Calculated properties

According to HSE06-D3(BJ)//r2SCAN+rVV10 with a ωB97M-V cluster correction, the reaction O-H* + MgCp2 → O-Mg(C5H5)* + CpH (first ligand exchange) on OH-terminated amorphous SiO$_2$ (4.1 OH nm⁻²) (1.45 nm² cell) (remark: r2SCAN+rVV10 missed its lab check on barriers; a higher saddle may lie on the way; one patch of a glass that a learned potential made; the reference surface relaxed to a lower form) has an activation barrier (from the adsorbed state) of 0.26 eV, a transition-state energy (relative to the separated reactants) of -0.85 eV, a reverse barrier (from the adsorbed products) of 0.81 eV and an overall barrier (largest rise from any state to a later one, desorption included) of 0.70 eV.
At the r2SCAN ΔSCF on r2SCAN+rVV10 geometries level, a surface O atom (bonded to 3 Hf, and to Hf of the adsorbate; 2.6 Å below the adsorbate-free surface's top heavy atom) beside the adsorbed product of the step O-H* + O-Hf(NEtMe)3* → (O)2Hf(NEtMe)2* + HNEtMe (earlier: Hf(NEtMe)4 binds at O-H and loses NEtMe as HNEtMe) on OH-terminated amorphous HfO$_2$ (6.7 OH nm⁻²) (coverage 0.84 per nm²) (remark: its lab check passed, but had no case like this; one small patch, and a learned potential made the glass; the product may have lower forms) shows a core-level O 1s binding energy (from the vacuum level of the adsorbate-free surface, calibrated to one measured line) of 534.87 eV, a core-level O 1s binding-energy shift (relative to the substrate's own line) of 0.52 eV, an initial-state part of the O 1s shift (relative to the substrate's own line) of 0.44 eV and a final-state (screening) part of the O 1s shift (relative to the substrate's own line) of 0.08 eV.
At the rev-vdW-DF2 level, the band of the antisymmetric Ga-O stretch of O bonded to three Ga and Zn (mixed with the Zn-O stretch of O bonded to three Ga and Zn; one mode per cell) at the reacting site before the step O-GaMe2* + H2O → O-GaMe(OH)* + CH4 (earlier: GaMe3 binds at O-H and loses Me as CH4) on a-InGaZnO$_4$ (6.9 OH/nm²) (1.2 nm² cell) (remark: such values missed their lab check in r2SCAN+rVV10; one small patch, and a learned potential made the glass; less sure, as it couples to atoms that were held) shows a harmonic wavenumber of 548 cm-1.
According to r²SCAN, monolayer α-In$_2$Se$_3$ (at +4% biaxial strain, in a form with both metals fourfold, on the polar form's lattice) (remark: not checked against measurements) has an energy relative to the polar form of 130.88 meV per 5-atom cell.
At the rev-vdW-DF2 level, the surface reaction CH$_3$CH$_2$I* → C$_2$H$_5$* + I* over Rh(111) at a Me-amd coverage of 2.5 per nm² (1.57 nm² cell, Me-amd: N,N'-dimethylacetamidinate) (remark: this method missed its lab check on clean surfaces' barriers; any barrier to entering the layer is left out) shows an energy of the transition state relative to the gas-phase reactant of -0.66 eV.
At the r2SCAN ΔSCF level, an O atom (neighbours Zn at 1.89 Å (which has 4 O), Zn at 1.91 Å (5 O), In at 2.10 Å (6 O); 3.59 Å from the defect) at an O vacancy with one H 3.3 Å away (charge -1; as H on metal; the missing O was bonded to 3 In and 1 Zn; the metals nearest to the vacant site are In at 1.7 Å, In at 2.1 Å, In at 2.5 Å, In at 2.7 Å and Zn at 3.7 Å) in non-crystalline In–Ga–Zn oxide with [In]:[Ga]:[Zn] = 3:1:2 (remark: not checked against measurements; a learned potential made the glass; it may ionize in a larger cell; metals trap two of the electrons, and in HSE06 such forms are almost never as stable as charge +1; without the cell's charged background, about 0.2 eV higher per unit of positive charge) shows a core-level O 1s binding-energy shift (relative to its element's mean in the defect-free film) of -0.81 eV.
According to LAK on r2SCAN geometries, a Ga atom (bonded to 4 O; 3.31 Å from the defect) at an O vacancy holding one H (charge -1; as H on metal; the missing O was bonded to 3 In; nearest metals In at 1.9 Å, In at 2.0 Å, In at 2.4 Å, In at 3.0 Å and Ga at 3.5 Å) in non-crystalline In–Ga–Zn oxide with [In]:[Ga]:[Zn] = 3:2:1 (remark: such values missed their lab check; a learned potential made the glass; metals trap two of the electrons, and in HSE06 such forms are almost never as stable as charge +1) has a quadrupole coupling C_Q of ⁷¹Ga of 18.0 MHz.
At the level of a mean-field microkinetic model on rev-vdW-DF2 (worse than guessing on published processes), thermal ALD of TiSi on Si-terminated TiSi(210) (axes b < c < a) from Ti(N(CH3)2)4, then SiH4, then H2 (doses: 10 Pa for 2 s then 100 Pa for 10 s then 100 Pa for 10 s, with 5 s purges) (remark: this model missed its lab check; growth from the precursor alone may be false; the model has no sink for the precursor's carbon, so any that stays limits growth; saturation is unsure, as dense layers rebuild the surface; no growth of TiSi, with solid Si3N4 favoured; that may be false, as this functional puts deposition too far uphill) shows a net Si growth per cycle (100 °C) of 0.00 atoms/nm² and a net Ti growth per cycle (100 °C) of 0.00 atoms/nm².
At the r²SCAN level, the V$_\text{N}$–Be$_\text{Ga}$ pair in gallium mononitride (GaN) (charge 0, C3v symmetry, local vibrational mode: the 3rd highest of 3, in a phonon gap) (remark: its lab check passed, but had no case like this) shows a harmonic wavenumber of 446 cm-1.
According to optB88-vdW//rev-vdW-DF2, the reaction Ru(C2H5)Cp(CO)2* → Ru(cyclo[CCHCHCHCH])(C2H5)(CO)2* + H* on Ru(0001) precovered with 3.1 C2H5 per nm² (1.59 nm² cell) (remark: the same calculation in rev-vdW-DF2 missed its lab check on clean surfaces' barriers; any barrier to entering the layer is left out) has an energy of the transition state relative to the gas-phase reactant of -2.08 eV.
At the PBEsol ΔSCF on r2SCAN+rVV10 geometries level, a surface Zr atom (bonded to 6 O, and to N of the adsorbate; 1.3 Å below the adsorbate-free surface's top heavy atom) beside intact adsorbed benzotriazole on surface-hydroxylated m-ZrO$_2$($\bar{1}$11) (4.5 OH_br/nm²) (coverage 0.75 per nm²) (remark: its lab check passed, but had no case like this; its calibration, in a metal, may not carry over; at best metastable, as a reacted form is lower; a bond of the surface opens; less sure for a transition metal in a compound) shows a core-level Zr 3d5/2 binding energy (from the vacuum level of the adsorbate-free surface, calibrated to one measured line) of 186.00 eV.
At the HSE level, the H$_\text{i}$–Al$_\text{Zr}$ pair in hafnium zirconate (HfZrO$_4$) (Pc, no. 7) (polar orthorhombic phase, Hf and Zr in alternate (001) planes, charge -1, spin 1/2, about C1 symmetry, nucleus: Hf with 7 O at 2.06 to 2.24 Å, 3.45 Å from the atom with the most spin) (remark: this charge is never the stable one) shows a net spin on the atom (in its Voronoi cell) of 0.015 electrons, a net s spin on the atom (in its PAW sphere) of 0.001 electrons and a net d spin on the atom (in its PAW sphere) of 0.013 electrons.
At the r2SCAN ΔSCF on r2SCAN+rVV10 geometries level, a surface N atom (bonded to 2 Si, and to W of the adsorbate; level with the adsorbate-free surface's top heavy atom; one of 2 alike) beside reacted WF6 (split into F4W (on N) and 2 × F (on Si)) on clean β-Si$_3$N$_4$(10$\bar{1}$0) surface (coverage 0.76 per nm²) (remark: its lab check passed, but had no case like this; other products may be lower; less sure, as electrons probably drifted into a level that the hole pulls down) shows a core-level N 1s binding energy (from the vacuum level of the adsorbate-free surface, calibrated to one measured line) of 403.01 eV, a core-level N 1s binding-energy shift (relative to the substrate's own line) of -0.50 eV and a final-state (screening) part of the N 1s shift (relative to the substrate's own line) of -0.28 eV.
According to PBEsol on HSE06 geometries, the Si$_\text{Y}$–N$_\text{O}$ pair in C-type yttrium sesquioxide (charge +3, spin 1/2, on the Y site with 6 O at a mean 2.28 Å, about C1 symmetry) has a net spin on all the N atoms of 0.67 electrons, a net spin on all the O atoms of 0.31 electrons, a net spin on all the Si atoms of 0.00 electrons and a net spin on all the Y atoms of 0.01 electrons.
At the ωB97M-V/SMD//B3LYP-D4 with 12 explicit outer waters level, the aqueous half-reaction [TiCl$_4$(H$_2$O)$_2$] + e⁻ ⇌ [TiCl$_4$(H$_2$O)$_2$]⁻ (remark: the method's mean absolute error on like measurements is 0.19 V) shows a standard reduction potential vs SHE of 0.72 V.
At the r2SCAN + T-matrix and Boltzmann transport level, a C$_\text{Zn}$ center in zinc telluride (ZnTe) (neutral) (remark: this method missed its lab check) shows a threshold defect concentration (lowering the lattice thermal conductivity at 300 K by 10%) of 1.1e+19 cm⁻³ and a threshold defect concentration (lowering the lattice thermal conductivity at 300 K by 50%) of 1.4e+20 cm⁻³.
At the transition-state theory on r2SCAN+rVV10 level, the etch step (*Ge)GeH2F + HF(g) → *GeH + GeH2F2(g) (HF breaking the last Ge-Ge back bond) on Ge(111) with a single hydrogen atom chemisorbed on each first-layer germanium atom (1.25 nm² cell) (remark: this method missed its lab check on barriers) shows a log10 of the rate of crossing the barrier in s⁻¹ (from the gas at 1 Torr, per free site, 25 °C) of -17.9, a log10 of the rate of crossing the barrier in s⁻¹ (from the gas at 1 Torr, per free site, 250 °C) of -9.1, a log10 of the rate of crossing the barrier in s⁻¹ (from the gas at 1 Torr, per free site, 600 °C) of -4.3, a log10 of the rate constant of crossing the barrier in s⁻¹ (from the adsorbed state, 25 °C) of -15.1, a log10 of the rate constant of crossing the barrier in s⁻¹ (from the adsorbed state, 250 °C) of -3.5 and a log10 of the rate constant of crossing the barrier in s⁻¹ (from the adsorbed state, 600 °C) of 2.7.
At the PBEsol on r2SCAN+rVV10 geometries level, a free-standing (001) film of 6 cation layers cut from polar orthorhombic (Pca21) ZrO2 (polar axis c, 1×2 cell, with 2 × (OH⁻ added on the positive face and H⁺ added on the negative face), doped with 1 Sn for Zr per 53 Å² cell, dopants in the middle layers) (remark: not checked against measurements) shows a solution energy (taking up rutile SnO2 and giving off monoclinic ZrO2) of 0.354 eV per Sn.
According to transition-state theory with Eckart tunneling on r2SCAN-D4//ωB97X-D3(BJ), the insertion GeH$_4$(g) + SiHCl(g) → GeH$_3$SiH$_2$Cl(g) (remark: the same calculation in ωB97M-V missed its lab check on rates; a lower saddle may exist; may be far slower at low pressure) has a log10 of the rate constant in cm³ molecule⁻¹ s⁻¹ (100 °C, high-pressure limit) of -11.1, a log10 of the rate constant in cm³ molecule⁻¹ s⁻¹ (200 °C, high-pressure limit) of -11.4, a log10 of the rate constant in cm³ molecule⁻¹ s⁻¹ (300 °C, high-pressure limit) of -11.6 and a log10 of the rate constant in cm³ molecule⁻¹ s⁻¹ (400 °C, high-pressure limit) of -11.7.
According to r2SCAN+rVV10, an F atom (bonded to 2 Al of the surface) of reacted F2 (split into 2 × F (on Al)) on bare AlN (10$\bar{1}$0) substrate (coverage 1.08 per nm²) (remark: other products may be lower) has a shortest bond length F-Al (to the surface) of 1.79 Å, a longest bond length F-Al (to the surface) of 1.80 Å and a height above the adsorbate-free surface's top heavy atom of -0.2 Å.
At the HISS level, an interstitial Ti atom close to the interface between SiO$_2$ and Si(001) (model no. 2) (1.0 Å into the Si from interface 1, bonded to 3 O + 1 Si at charge +2, bonded to 3 O + 1 Si at charge -1) (remark: one site in one model; a metastable level in HSE06) shows a transition level above valence band of Si (0/-1) of 0.57 eV.
According to B3LYP-D4/C-PCM, TS2 for Y–O cleavage in Y(OH)$_2$(H$_2$O)-OY(OH)$_2$(H$_2$O) (Y$_2$O$_3$ cluster model) by F⁻ in water (3 further explicit waters, etchant at 1 mol/L, a path on which the metal first binds the new group; at this point: Y-O breaks and H transfer) has a Y-O distance (bond to the leaving group) of 2.703 Å and a magnitude of the imaginary frequency of 738 cm-1.
According to rev-vdW-DF2, a bilayer of H-MoSeTe (Se-Mo-Te from the bottom) in AbA CbC stacking (sites lettered from the bottom, anions in capitals) (remark: not checked against measurements) has a valence band maximum relative to the vacuum above of -4.477 eV and a conduction band minimum relative to the vacuum above of -3.655 eV.
According to DLPNO-CCSD(T)/CBS//B3LYP-D4 plus ωB97M-V/SMD solvation, aqueous-phase scission of the silicon–oxygen bond in SiF$_3$-OSi(OH)$_3$ (a molecular model for SiO$_2$) by the OH⁻ ion (no further explicit waters, etchant at 1 mol/L, associative path) (remark: this method missed its lab check; with so few waters the barrier may be far off) has a Gibbs energy barrier at 25 °C (largest rise from the reactants or any minimum reached first) of 84.9 kJ/mol and a log10 of the Eyring rate per bond in s⁻¹ (25 °C, 1 mol/L of etchant) of -2.1.
According to HSE06 on r2SCAN geometries, an In atom (bonded to 7 O at 2.13 to 2.62 Å) in non-crystalline In–Ga–Zn oxide with [In]:[Ga]:[Zn] = 2:1:1 (defect-free, quenched sample 8) (remark: such values missed their lab check, which had only other elements; a learned potential made the glass) has a quadrupole coupling C_Q of ¹¹⁵In of -175 MHz.
According to HSE, Li on Ga's site next to Ti on Ga's site in beta-Ga2O3 (C2/m) (in its lowest form at each charge) (remark: the supercell may bias an open shell's anisotropy; not checked against measurements) has a change in formation energy at a hydrostatic volume change of -1.5% (charge +1, Fermi level at the valence band top) of 76 meV, a change in formation energy at a hydrostatic volume change of +1.5% (charge +1, Fermi level at the valence band top) of -81 meV, a change in formation energy at -2% biaxial strain in the (001) plane (charge +1, Fermi level at the valence band top) of 202 meV, a change in formation energy at +2% biaxial strain in the (001) plane (charge +1, Fermi level at the valence band top) of -207 meV, a change in formation energy at -1% strain under uniaxial stress along [100] (charge +1, Fermi level at the valence band top) of 81 meV and a change in formation energy at +1% strain under uniaxial stress along [100] (charge +1, Fermi level at the valence band top) of -82 meV.
According to r²SCAN, a Ga atom (bonded to 4 O; to 5 O without the defect; 1.69 Å from the defect) at an O vacancy with one H 4.0 Å away (charge +1; as H on metal; the missing O was bonded to 3 Ga; the metals nearest to the vacant site are Ga at 1.7 Å, Ga at 2.1 Å, Ga at 2.4 Å, Ga at 3.0 Å and Ga at 3.4 Å) in amorphous Ga-Zn oxide (Ga:Zn = 5:1) (remark: such values missed their lab check; a learned potential made the glass; includes a lasting rearrangement of the glass) has a quadrupole coupling C_Q of ⁷¹Ga of 17.1 MHz and a field-gradient asymmetry η of 0.18.
According to harmonic transition-state theory on r2SCAN+rVV10//rev-vdW-DF2, the reaction Al(CH3CH(CH2)CH3)* → Al* + CH3CH(CH2)CH3* on Al/Cu-terminated θ-CuAl2(101) (remark: the same calculation in rev-vdW-DF2 missed its lab check on barriers) has a log10 of the forward rate constant in s⁻¹ (200 °C) of 4.1, a log10 of the forward rate constant in s⁻¹ (300 °C) of 5.5, a log10 of the forward rate constant in s⁻¹ (400 °C) of 6.6 and a log10 of the backward rate constant in s⁻¹ (300 °C, per site at unit coverages) of 5.5.
At the r2SCAN molecular dynamics level, the recoil ejection of N from the surface of N/Mo(110) at a coverage of 4.8 atoms/nm² (kick along the outward normal to the N atom, which has 3 N-Mo bonds to the surface and is outermost, 0.84 nm² cell at 0 K, one trajectory after a recoil of 7.613 eV) shows a greatest force pulling the N back of 6.42 eV/Å, a rise of the N at the greatest force of 0.80 Å, an angle of its flight from the normal (as the N comes clear) of 20 degrees, a kinetic energy of its lateral motion (as the N comes clear) of 0.04 eV, a kinetic energy of the slab (as the N comes clear) of 0.31 eV and a largest displacement in the slab (as the N comes clear) of 0.23 Å.
According to HSE, a Pt$_\text{Al}$ center in zinc-blende aluminum monophosphide (F$\bar{4}$3m, no. 216) (remark: spin-orbit coupling matters here, and is left out; less sure for a partly filled d or f shell; a charge may not be stable) has a transition level above valence band (-1/-2) of 2.13 eV and a transition level below conduction band (-1/-2) of 0.16 eV.
According to HISS, a Cu$_\text{Sn}$ center in rutile tin(IV) oxide (net spin 3 μB at charge 0 and 2 μB at charge -1) (remark: the spin is unsure; from an extrapolated curve; such barriers missed their lab check, and real ones can be far lower) has a classical capture barrier from the configuration-coordinate curves (electron capture at charge 0) of 0.43 eV and a classical capture barrier from the configuration-coordinate curves (hole capture at charge -1) of 0.01 eV.
According to GGA-PBEsol, wurtzite AlN with Be on 12.5% of the cation sites and Sn on 12.5% of the cation sites (stress-free, one quasi-random Al36Be6Sn6N48 cell, uniform polarization reversal through the layered hexagonal structure) (remark: not checked against measurements) has a switching barrier of 247.2 meV per formula unit, an energy of the reversed state relative to the start, with the dopants left in place of -2.3 meV per formula unit and a spontaneous polarization (half the charge switched along c) of 132.6 μC/cm².